Simulation summary

The band of the rock of CH3 bonded to C (mixed with the rock of CH3 bonded to N; rock of CH2 bonded to C and N; the highest in wavenumber of 3 such; one mode per cell) at the reacting site after the step N-H* + Hf(NEtMe)4 → N-Hf(NEtMe)3* + HNEtMe on α-cristobalite SiO2(101) with 4.9 NH2 per nm² (1.6 nm² cell) was studied in rev-vdW-DF2 (remark: such values missed their lab check in r2SCAN+rVV10; one of several forms of this termination; the product may have lower forms), where its harmonic vibrational frequency equals 1187 1/cm.

Within r2SCAN meta-GGA, a nitrogen–vacancy defect pair (N(Se)–Va(Se)) in zinc blende ZnSe (space group F-43m) (charge +1, Cs symmetry, local vibrational mode: the highest of 4, mainly a stretch of Zn-N) (remark: the structure may be metastable in r2SCAN) is found to have a harmonic frequency of 609 1/cm, an ω_harm (64-site cell, 1 k-point) of 613 1/cm and a harmonic vibrational frequency with the defect's ¹⁴N replaced by ¹⁵N of 590 1/cm.

Within r2SCAN+rVV10, the band of the O-H stretch of OH bonded to two Hf (one mode per cell) at the reacting site after the step O-H* + MoO2Cl2 → O-MoO2Cl* + HCl on hydroxylated m-HfO2(001) with 7.6 bridging OH/nm² (in-plane cell area of 1.1 nm²) (remark: such values missed their lab check in r2SCAN+rVV10; the product may have lower forms) is found to have a harmonic vibrational frequency of 3833 1/cm, an anharmonic frequency (Morse estimate) of 3646 1/cm and a harmonic wavenumber with deuterium substituted for hydrogen of 2791 1/cm.

Within PBEsol at r2SCAN's lattice, an aluminum–nitrogen defect pair (Al(Si)–N(Si)) in diamond cubic elemental silicon (space group Fd-3m) (charge -1, Cs symmetry, local vibrational mode: the 2nd highest of 2) is found to have an ω_harm (64-site cell, 1 k-point) of 603 1/cm.

A sulfur–vacancy defect pair (S(O)–Va(Zn)) in zincite (zinc monoxide) (charge -2, Cs symmetry, local vibrational mode: the 4th highest of 4 found about its light atoms, in a phonon gap) was studied in r2SCAN meta-GGA (remark: its lab check passed, but had no case like this), where its harmonic frequency equals 306 1/cm and its harmonic vibrational wavenumber after ³²S → ³⁴S isotopic substitution at the S atom of the defect equals 304 1/cm.

A germanium–nitrogen defect pair (Ge(Y)–N(O)) in bixbyite yttrium sesquioxide (charge +1, C1 symmetry, local vibrational mode: the 2nd highest of 4, mainly a stretch of Ge-N) was studied in HSE06 at r2SCAN's lattice (remark: its lab check passed, but had no case like this), where its harmonic frequency equals 661 1/cm.

The band of the bend of CH bonded to two C and Ru (mixed with the C-C stretch of CH bonded to two C and Ru; the 2nd highest in wavenumber of 6 such; one mode per cell) at the reacting site after the step Ru(EtCp)2 → C14H17Ru* + H* (Ru(EtCp)2 dissociates at a C-H bond of an ethyl's CH3) on Ir(111)-(2×2)-O (fcc hollow, 1/4 ML) (in-plane cell area of 1.0 nm²) was studied in rev-vdW-DF2 (remark: such values missed their lab check in r2SCAN+rVV10; the product may have lower forms), where its harmonic vibrational frequency equals 1377 1/cm.

Within RPBE at r2SCAN's lattice, a carbon–copper defect pair (C(O)–Cu(i)) in α-aluminum(III) oxide (space group R-3c) (charge 0, C1 symmetry, local vibrational mode: the 2nd highest of 2) (remark: its lab check passed, but had no case like this; may lie within the host's longitudinal optical band) is found to have a harmonic frequency of 883 1/cm.

Within PBEsol at r2SCAN's lattice, a calcium–sulfur defect pair (Ca(Ga)–S(N)) in wurtzite gallium mononitride (charge 0, C3v symmetry, local vibrational mode: the highest of 2, 2-fold degenerate, in a phonon gap) (remark: its lab check passed, but had no case like this) is found to have a harmonic frequency of 402 1/cm.

Within RPBE at r2SCAN's lattice, an oxygen–silicon defect pair (O(N)–Si(Al)) in wurtzite aluminium nitride (space group P63mc) (charge 0, Cs symmetry, local vibrational mode: the highest of 2, mostly of atoms other than the defect's O and Si, in a phonon gap) (remark: its lab check passed, but had no case like this) is found to have a harmonic frequency of 602 1/cm.

Within rev-vdW-DF2, the band of the rock of CH3 bonded to N (mixed with the antisymmetric N-C stretch of CH3 bonded to N; the 3rd highest in wavenumber of 3 such; one mode per cell) at the reacting site after the step Hf(NMe2)4 → Hf(NMe2)3* + NMe2* on Ru(0001) covered by a quarter monolayer of hcp-hollow O in a (2×2) structure (in-plane cell area of 1.0 nm²) (remark: such values missed their lab check in r2SCAN+rVV10; the product may have lower forms) is found to have a harmonic vibrational frequency of 1007 1/cm.

Within rev-vdW-DF2, the band of the scissor of NH2 bonded to Si (one mode per cell) at the reacting site before the step N-H* + N-HfCl3* → (N)2HfCl2* + HCl (earlier: HfCl4 binds at N-H and loses Cl as HCl) on β-Si3N4(0001) surface terminated with 6.0 NH2 and 6.0 NH per nm² (in-plane cell area of 1.5 nm²) (remark: such values missed their lab check in r2SCAN+rVV10) is found to have a harmonic vibrational frequency of 1510 1/cm.